Simulation summary

| Formula | Symmetry | System | Method | Remark | Result |
|---|---|---|---|---|---|
| uncovered (0001) face of cobalt | - | Ti atom (bonded to 4 Cl, and to Co of the surface) of intact adsorbed TiCl4, 1.19 nm⁻² coverage | r2SCAN+rVV10 | - | shortest Ti-Cl bond distance 2.37 angstrom; longest Ti–Cl bond length 2.51 angstrom; distance from adsorbate Ti to the bonded surface Co atom 2.13 angstrom; height above the topmost non-hydrogen atom of the adsorbate-free surface 1.9 angstrom |
| protonolysis reaction WOF4(g) + CH3SH(g) → WO(CH3S)F3(g) + HF(g) | - | - | ωB97M-V//ωB97X-D3(BJ) | - | Eckart tunnelling correction κ for the highest-energy TS at 100 °C 1; Eckart tunnelling correction κ for the highest-energy TS at 200 °C 1; Eckart tunnelling correction κ for the highest-energy TS at 300 °C 1; Eckart tunnelling correction κ for the highest-energy TS at 400 °C 1 |
| InAl3P4 | P-43m | Li on Al's site, an ordered alloy, with the pure elements as reservoirs | rev-vdW-DF2 with HSE06 band edges | not checked against measurements | midgap formation energy 1.72 eV; defect charge state q (EF at midgap) -2 e |
| gaseous PCl2(NHtBu) | - | name: (tert-butylamino)dichlorophosphine | binary-encounter-Bethe (BEB) theory on Hartree-Fock orbitals with an ωB97M-V threshold | this method missed its lab check | maximum of the total ionization cross section σ_ion(E) for electron collisions 21.3 Å² |
| h-BN | - | pair made of a B-on-N antisite and a Mg-for-B substitution (B_N–Mg_B), at the measured lattice, charge +3, atom: Mg with 3 N at 2.11 to 2.19 Å and 4 B at 2.36 to 2.57 Å, part of the defect | DFT-r2SCAN | - | ground-state partial charge on magnesium from Bader analysis 1.65 e |
| α-quartz SiO2 | No. 154 | pair made of a S-for-O substitution and a Zr-for-Si substitution (S_O–Zr_Si), charge +3, spin 1/2, about C1 symmetry, nucleus: O with 2 Si at 1.59 to 1.64 Å, 3.01 Å from the atom with the most spin | DFT-HSE06 | - | ¹⁷O A_iso -5.80 MHz; electron–nuclear dipolar coupling constant T for ¹⁷O (A∥ = A_iso + 2T) -1.84 MHz; CQ(¹⁷O) -5.92 MHz; η_EFG 0.21; net unpaired spin inside the atomic Voronoi polyhedron 0.011 electrons; Ns↑ − Ns↓ in the atom's PAW sphere 0.001 electrons |
| zinc-blende ZnS | F-43m | S on Zn's site, charge +1, Cs but nearly C2v symmetry, local vibrational mode: the 3rd highest of 3, mostly of atoms other than the defect's S, in a phonon gap | HSE06 at r2SCAN's lattice | its lab check passed, but had no case like this | harmonic mode frequency ω (64-site supercell, Brillouin zone sampled at one point) 259 cm-1 |
| a-Al2O3 (7.2 OH/nm²) | - | Mo atom (in a molecule with no bond to the surface; bonded to 12 C) of intact adsorbed Mo(C6H6)2, 0.90 nm⁻² coverage | r2SCAN+rVV10 | one small patch, and a learned potential made the glass; the surface is metastable, as it has a lower form | shortest Mo-C bond distance 2.26 angstrom; longest Mo–C bond length 2.30 angstrom; height above the topmost non-hydrogen atom of the adsorbate-free surface 1.8 angstrom |
| a-SiO2 on a-InGaZnO4 | - | Zn atom (bonded to 3 O at 1.90 to 2.07 Å and 1 N at 2.00 Å; bonded to the added N; 1.1 Å into the amorphous InGaZnO4 from the interface) at an O vacancy with added N (charge -1; at the interface) in a stack | DFT-HSE06 | one small model of the interface; includes a wider rearrangement of the stack | Zn IAO charge (ground state) 1.51 e |
| amorphous In-Zn oxide (In:Zn = 1:2) | - | O atom (bonded to 3 In and 1 Zn; 3.78 Å from the defect) at an O vacancy (charge +2; the missing O was bonded to 2 In and 2 Zn; nearest metals Zn at 2.1 Å, Zn at 2.3 Å, In at 2.4 Å, In at 2.4 Å and Zn at 2.8 Å) | HSE06 on r2SCAN geometries | such values missed their lab check; a learned potential made the glass; includes a lasting rearrangement of the glass; the sign means little, as η is near 1 | C_Q (e²qQ/h) of ¹⁷O -2.84 MHz |
| monoclinic HfO2(-111) hydroxylated to 2.3 bridged and 2.3 terminal OH groups/nm² | - | O atom (in MoO2; bonded to Mo) of the adsorbed product of the step O-H* + O-MoO2Cl* → (O)2MoO2* + HCl (earlier: MoO2Cl2 binds at O-H and loses Cl as HCl), 0.76 nm⁻² coverage | HSE06 ΔSCF on r2SCAN+rVV10 geometries | its lab check passed, but had no case like this; the product may have lower forms | EB(O 1s) (adsorbate-free surface E_vac = 0, calibrated to one experimental line) 535.38 eV; O 1s CLS relative to the substrate component 0.18 eV |
| reaction [Mo(H2O)6]³⁺ + C3H2O4²⁻ ⇌ [Mo(C3H2O4)(H2O)4]⁺ + 2 H2O in aqueous solution | - | ligand, in any protonation state: malonate | ωB97M-V/C-PCM//B3LYP-D4 with no outer waters | the same calculation in ωB97M-V/SMD missed its lab check | log10 of the complex formation constant at 25 °C 36.6 |
| gaseous OSiMe3 | - | name: trimethylsiloxyl radical | binary-encounter-Bethe (BEB) theory on G0W0 levels//ωB97X-D3(BJ) | not checked against measurements | total EI cross section (100 eV) 13.7 Å²; total EI cross section (200 eV) 10.8 Å²; total EI cross section (500 eV) 6.33 Å²; total EI cross section (1000 eV) 3.83 Å² |
| the reaction Ni(acac)2* → Ni(CH3C(O)CHC(CH2)O)(acac)* + H* on Ni/Si-terminated NiSi(111) precovered with 2.6 N(CH3)2 per nm² | - | 1.54 nm² cell, acac: acetylacetonate | harmonic transition-state theory on RPBE//rev-vdW-DF2 | the layer rearranges into a higher form than its reference, and a lower one may exist; an adsorbed state may be short-lived; a lower path, on which other bonds change too, may exist; only an estimate, as no saddle converged; may be too fast, as any rise to the separated fragments isn't counted; the reactant is unbound in this method, so this means little | log₁₀ of the forward rate constant kf (s⁻¹) at 200 °C -3.8; log₁₀ of the forward rate constant kf (s⁻¹) at 300 °C -0.8; log₁₀ of the forward rate constant kf (s⁻¹) at 400 °C 1.3 |
| gaseous AlMe2(hmds) | - | name: (bis(trimethylsilyl)amido)dimethylaluminium | ωB97M-V//ωB97X-D3(BJ) | - | N(2p) character of the hole left by vertical ionisation 59 %; C(2p) character of the hole left by vertical ionisation 30 %; C(2s) character of the hole left by vertical ionisation 5 %; hole-orbital RMS radius (vertical ionisation) 2.1 angstrom |
| α-quartz GeO2 | - | Ni at an interstitial site (Ni_i) | DFT-HSE06 | a lower state may be missing; this method missed its lab check on levels | E_ZPL (hole capture, initial charge +1) 3.07 eV; Franck–Condon shift for hole capture at charge +1 1.33 eV; ⟨ħω⟩ (h⁺ capture, initial q = +1) 57 meV; lower limit on the Huang–Rhys factor for hole capture by a center of charge +1 23.4; classical hole capture barrier (q = +1) 0.57 eV; luminescence band maximum for radiative capture of a hole by the defect with charge +1 1.74 eV |
| PtAl2 | Fm-3m | fluorite-type structure, in tension along [221], other stresses relaxed | DFT-r2SCAN | past the first instability in r2SCAN | E_strain at tensile strain ε = 25% 287.4 meV/atom; E_strain at tensile strain ε = 27.5% 331.6 meV/atom; E_strain at tensile strain ε = 30% 376.4 meV/atom; E_strain at tensile strain ε = 32.5% 420.4 meV/atom |
| the reaction Ir(CH2CHCHCH2)Cp(g) → Ir(s) + 9/2 C2H2(g) + H2(g) | - | - | CCSD(T) with measured sublimation enthalpies | - | ΔrH(298 K) 8.12 eV |
| bare AlN(10-10) | - | F atom (bonded to B) of intact adsorbed BF3, coverage 1.08 per nm² | r2SCAN on r2SCAN+rVV10 geometries | at best metastable, as a reacted form is lower; a bond of the surface opens | Bader effective charge of fluorine in the ground state -0.84 e; Q_Bader of F (final state, incl. core-hole charge) -0.02 e; adsorbate's uptake of Bader electrons in response to core ionisation (overstates the charge transfer) 0.18 |
| tetragonal HfSiO4 | No. 141 | pair made of a La-for-Hf substitution and an O vacancy (La_Hf–V_O), charge -2, spin 1/2, about Cs symmetry, nucleus: O with 1 Si at 1.70 Å and 2 Hf at 2.09 to 2.28 Å, 2.28 Å from the atom with the most spin | DD-PBE0 on HSE06 geometries | - | ¹⁷O A_iso 14.9 MHz; electron–nuclear dipolar coupling constant T for ¹⁷O (A∥ = A_iso + 2T) 0.81 MHz; CQ(¹⁷O) -2.46 MHz; net unpaired spin inside the atomic Voronoi polyhedron 0.006 electrons |
| wurtzite-type AlN containing Zr at 6.25% of cation sites and charge-balancing cation vacancies at 2.08% of cation sites | - | -2% biaxially strained (0001) film, disorder represented by a single Al44Zr3N48 SQS, concerted polarization flip through the flat-layered hexagonal structure | HSE06 on r2SCAN+rVV10 geometries | - | calculated VBM–CBM gap (at the transition state) 3.6 eV |
| wurtzite GaN | P63mc | Zn on Ga's site next to a vacancy of N, net spin 1 μB at charge +1 and 0 μB at charge 0 | DD-r2SCAN | one charge is never the lowest (negative U) | total mass-weighted distortion ΔQ (+1/0) 3.65 amu^½ Å; largest atom displacement on changing charge state, +1/0 0.26 angstrom |
| luzonite Ga3AlAs4 | P-43m | interstitial Cu, an ordered alloy | DFT-r2SCAN | the guest may have taken a host atom's site | nearest-neighbour Cu–As distance, charge state -1 2.30 angstrom |
| orthorhombic Mo2C | No. 60 | Ag hopping between interstitial positions, setting with a shortest and b longest | RPBE on r2SCAN geometries | not checked against measurements | Em along [001] 0.69 eV; Em (3D) 1.91 eV; transition-state solution energy of Ag, highest saddle, vs. elemental bulk Ag 7.59 eV |